Simulation summary

With PBEsol, we obtain for Mg2Ni2H3 (Cmmm) a shear modulus of elasticity of 55 GPa and a tensile modulus of 143 GPa. Calculations on PtTl$_{2}$ (I4/mcm) with r2SCAN yield a shear modulus of elasticity of 22 GPa and a tensile modulus of 61 GPa. Calculations on CuZnGe$_{3}$P$_{5}$ (P1) with r2SCAN+rVV10 yield a shear modulus of elasticity of 58 GPa and a tensile modulus of 143 GPa. Calculations on Nb$_{2}$AlSiAs$_{2}$ (P$\bar{4}$m2) with PBEsol yield a shear modulus of elasticity of 97 GPa and a tensile modulus of 241 GPa. With r2SCAN+rVV10, we obtain for ordered Bi$_{2}$Se$_{2.5}$S$_{0.5}$ (C2/m) a shear modulus of elasticity of 20 GPa and a tensile modulus of 51 GPa. Calculations on Mg$_{4}$VO$_{5}$ (I4/mmm) with r2SCAN+U yield a shear modulus of elasticity of 129 GPa and a tensile modulus of 310 GPa. With r2SCAN, we obtain for BaBC$_{7}$ (Amm2) a shear modulus of elasticity of 75 GPa and a tensile modulus of 188 GPa. Calculations on Na$_{14}$Cu$_{7}$Ti$_{5}$Sn$_{2}$O$_{28}$ (P$\bar{1}$) with r2SCAN+U yield a shear modulus of elasticity of 66 GPa and a tensile modulus of 166 GPa. Calculations on PaRuGe (P2$_{1}$/m) with r2SCAN yield a shear modulus of elasticity of 34 GPa and a tensile modulus of 93 GPa. With r2SCAN+U, we obtain for BaCr$_{2}$VO$_{6}$ (C2/m) a shear modulus of elasticity of 38 GPa and a tensile modulus of 104 GPa. With r2SCAN, we obtain for BeSiN2 (Pmc21) a shear modulus of elasticity of 189 GPa and a tensile modulus of 450 GPa. Calculations on Mg2TeSe (P3m1) with r2SCAN+rVV10 yield a shear modulus of elasticity of 14 GPa and a tensile modulus of 39 GPa. Calculations on BaNb$_{4}$O$_{6}$ (P4/mmm) with r2SCAN yield a shear modulus of elasticity of 121 GPa and a tensile modulus of 303 GPa. Calculations on LiMgPdSi (F$\bar{4}$3m) with r2SCAN yield a shear modulus of elasticity of 45.1 GPa and a tensile modulus of 117 GPa. With r2SCAN+rVV10, we obtain for RuW$_{2}$Te$_{4}$ (P$\bar{1}$) a shear modulus of elasticity of 28 GPa and a tensile modulus of 72 GPa. With PBEsol, we obtain for Hf4GaSnC2 (P-6m2) a shear modulus of elasticity of 105 GPa and a tensile modulus of 256 GPa.